First-principles data

According to r2SCAN meta-GGA, Mn on Si's site in 3C-SiC in F-43m (in its lowest form at each charge) (remark: not checked against measurements) has a trap level E_t − E_v (+1/0) of 1.08 eV, a pressure coefficient of the (+1/0) transition level relative to the valence band maximum of 10 meV/GPa and a pressure dependence of the (+1/0) level depth below E_C, d(E_C − E_T)/dP of -13 meV/GPa.
According to HSE06 hybrid DFT, a vacancy of N in β-Si3N4 in P63/m (on the N site with 3 Si neighbours at a mean 1.73 Å, net spin 0 μB at charge +3 and 1 μB at charge +2) (remark: one charge is never the lowest (negative U)) has a trap level E_t − E_v (+3/+2) of 1.07 eV and a trap depth E_c − E_t (+3/+2) of 4.70 eV.
According to r2SCAN meta-GGA, the point defect N_i in elemental silicon (Si) (most stable geometry for each charge state) has a trap level E_t − E_v (+1/0) of 0.22 eV, a pressure coefficient of the (+1/0) transition level relative to the valence band maximum of -11 meV/GPa and a pressure dependence of the (+1/0) level depth below E_C, d(E_C − E_T)/dP of -7 meV/GPa. Experiment gives Si (Fd-3m) a defect level below the conduction band of 0.142 eV (for N, donor, ion implanted at 625 C, possibly interstitial N).
At the DD-r2SCAN level, the point defect W_i in α-aluminum(III) oxide (most stable geometry for each charge state) (remark: the same atoms are lower as another defect; a doubtful state; not checked against measurements) shows a trap level E_t − E_v (+4/+2) of 4.19 eV, a pressure coefficient of the (+4/+2) transition level relative to the valence band maximum of -13 meV/GPa and a pressure dependence of the (+4/+2) level depth below E_C, d(E_C − E_T)/dP of 63 meV/GPa.
According to DD-RSH-CAM, the point defect F_O in monoclinic hafnium(IV) oxide (4e site, 3 Hf + 1 O neighbors, mean distance 2.19 Å) (remark: a charge may not be stable; this method missed its lab check) has a trap level E_t − E_v (+1/0) of 6.28 eV, a donor ionization energy (+1/0) of 0.50 eV, an acceptor ionization energy (0/-1) of 6.38 eV and a trap depth E_c − E_t (0/-1) of 0.40 eV.
At the r2SCAN with HSE06 band edges level, the point defect C_Hf in ordered Hf0.5Zr0.5O2 in P2_1, no. 4 (atomically ordered alloy) (remark: the carriers may be the host's own; a charge may not be stable; the host's gap may be too narrow; the carriers probably lie mostly on the host's atoms) shows a trap level E_t − E_v (+4/+3) of 0.49 eV and a trap depth E_c − E_t (+4/+3) of 5.22 eV.
At the r2SCAN+rVV10 with HSE06 band edges level, the point defect Al_Mo in 3R-moly disulfide (remark: the carriers may be the host's own; this method missed its lab check) shows an acceptor ionization energy (0/-1) of 0.38 eV, a trap depth E_c − E_t (0/-1) of 1.05 eV, a trap level E_t − E_v (-1/-2) of 0.86 eV and a trap depth E_c − E_t (-1/-2) of 0.57 eV.
According to r2SCAN with HSE06 band edges, the point defect Si_i in tetraboron carbide (B4C) in Cm, no. 8 (remark: a lower state may be missing; the guest may have taken a host atom's site; the host's gap may be too narrow) has an acceptor ionization energy (0/-1) of 2.21 eV, a trap depth E_c − E_t (0/-1) of 1.58 eV, a trap level E_t − E_v (-1/-2) of 2.83 eV and a trap depth E_c − E_t (-1/-2) of 0.97 eV.
According to r2SCAN with HSE06 band edges, interstitial C in ferroelectric LiNbO3 in R3c (remark: a lower state may be missing; the host's gap is unsure) has a trap level E_t − E_v (+2/0) of 3.95 eV and a trap depth E_c − E_t (+2/0) of 1.08 eV.
According to r2SCAN with HSE06 band edges, the point defect P_O in α-gallium sesquioxide (remark: the host's gap may be too narrow; this method missed its lab check) has a trap level E_t − E_v (+3/+1) of 2.90 eV, a trap depth E_c − E_t (+3/+1) of 1.73 eV, a trap level E_t − E_v (+1/-1) of 3.31 eV and a trap depth E_c − E_t (+1/-1) of 1.33 eV.
According to HSE06 hybrid DFT, the point defect Cr_Zr in baddeleyite (zirconium(IV) oxide) (remark: less sure for a partly filled d or f shell; the host's gap may be too narrow; this method missed its lab check) has a trap level E_t − E_v (-1/-2) of 4.40 eV and a trap depth E_c − E_t (-1/-2) of 0.87 eV.
At the r2SCAN with HSE06 band edges + a hydrogenic model with r2SCAN's band mass level, the point defect F_N in indium mononitride (InN) (remark: an unsure finite-size correction; this method missed its lab check) shows a trap level E_t − E_v (+2/+1) of 0.66 eV, a trap depth E_c − E_t (+2/+1) of 0.02 eV, a trap level E_t − E_v (+1/0) of 0.67 eV and a donor ionization energy (+1/0) of 0.01 eV.
At the HSE06 hybrid DFT level, the point defect Ta_Al in aluminium nitride (AlN) (most stable geometry for each charge state) (remark: not checked against measurements) shows a trap level E_t − E_v (+2/+1) of 3.33 eV, a pressure coefficient of the (+2/+1) transition level relative to the valence band maximum of -1 meV/GPa and a pressure dependence of the (+2/+1) level depth below E_C, d(E_C − E_T)/dP of 45 meV/GPa.
At the PBEsol on r2SCAN geometries level, an extra Ga atom in borosilicate glass with four B to 15 Si (mean over cells' lowest sites) (remark: not checked against measurements; the glass is a bond-switching model; inside a band) shows a trap level E_t − E_v (+3/+1) of -0.33 eV.
At the rev-vdW-DF2 level, a single Ge atom adsorbed on a suspended 2H-WSe2 monolayer (remark: such values missed their lab check) shows an acceptor ionization energy (0/-1) of 1.82 eV, a trap depth E_c − E_t (0/-1) of -0.22 eV and an ε(0/-1) vs. vacuum of -3.49 eV.
According to G0W0 from r2SCAN + r2SCAN+rVV10 relaxation energies, the point defect Y_W in 2H-tungsten(IV) sulfide in P6_3/mmc, no. 194 (remark: less sure for a partly filled d or f shell; the carriers may be the host's own; a doubtful quasiparticle; not converged with the cell's size; not checked against measurements) has an acceptor ionization energy (0/-1) of 0.18 eV.
According to r2SCAN with HSE06 band edges + a polaron self-interaction correction, Nb on Ga's site in ZnInGaO4 in R3m (remark: less sure for a partly filled d or f shell; the host's gap may be too narrow) has a trap level E_t − E_v (+2/+1) of 2.81 eV and a trap depth E_c − E_t (+2/+1) of 0.22 eV.
At the r2SCAN with HSE06 band edges level, Fe on Al's site in zinc-blende AlAs in F-43m (remark: less sure for a partly filled d or f shell; this method missed its lab check) shows an acceptor ionization energy (0/-1) of 1.24 eV and a trap depth E_c − E_t (0/-1) of 0.85 eV.
At the r2SCAN meta-GGA level, a vanadium substitutional on In in c-diindium trioxide (In site, CN = 6 (O), d_avg = 2.19 Å, M = 0 μB (q = +2), 1 μB (q = +1)) (remark: this method missed its lab check) shows a trap level E_t − E_v (+2/+1) of 1.26 eV and a trap depth E_c − E_t (+2/+1) of 0.41 eV.
At the HSE06 hybrid DFT level, the point defect Se_O in B-ditantalum pentoxide (8f site, 2-fold Ta coordination, ⟨d⟩ = 1.92 Å) (remark: an unsure finite-size correction; the host's gap is unsure) shows a trap level E_t − E_v (+6/+4) of 1.97 eV and a trap depth E_c − E_t (+6/+4) of 2.79 eV.
According to HSE06 hybrid DFT, Ir on Si's site in α-quartz SiO2 in P3221 (remark: spin-orbit coupling matters here, and is left out; less sure for a partly filled d or f shell; the host's gap may be too narrow) has a trap level E_t − E_v (+1/0) of 2.40 eV, a donor ionization energy (+1/0) of 5.43 eV, an acceptor ionization energy (0/-1) of 4.31 eV, a trap depth E_c − E_t (0/-1) of 3.51 eV, a trap level E_t − E_v (-1/-2) of 6.55 eV and a trap depth E_c − E_t (-1/-2) of 1.27 eV.
At the DD-RSH-CAM level, the point defect H_O in cubic strontium titanium trioxide (remark: this method missed its lab check) shows a trap level E_t − E_v (+1/0) of 3.94 eV and a donor ionization energy (+1/0) of 0.33 eV.